Computed values

With HSEsol, we obtain for an atomically thin sheet of hexagonal BN (boron nitride) in P-6m2, No. 187 (3 monolayers) a CBM depth below vacuum of 0.94 eV. Experiment gives BN (cubic, F-43m) an electron affinity of -0.3 eV.

Calculations on the (110) surface of zinc-blende MgSe in F-43m (12.6 Å film) with HSE06@PBE yield a CBM depth below vacuum of 3.17 eV.